First-principles data

MnFeTi3O8 (Cm) by HSE06 (remark: not the ground state) -> highest spin magnetic moment among all atomic sites 4.569 μB
orthorhombic CuGeO3 (Pmma), sheet, 1 layer by rVV10+SOC (remark: not the ground state; doubtful: the run may have ended in a false, metastable or unconverged electronic or spin state) -> highest spin magnetic moment among all atomic sites 0.003 μB